Calculated properties

According to DFT (r2SCAN), the Fe_Si defect (6-fold site) in Pt2Si3 (P63/mmc, #194) (16.7% Fe substitution) has a lattice parameter a of 3.914 Å, a lattice parameter c of 12.01 Å, a ⟨dNN⟩ (dopant site, 6-fold coordination) of 2.646 Å and a change in average atomic volume of 0.219 %.

According to hybrid DFT (HSE06), ZnHgS2 (010) (Cm, #8) (slab thickness = 7.9 Å) has an electron affinity (EA) of 4.11 eV.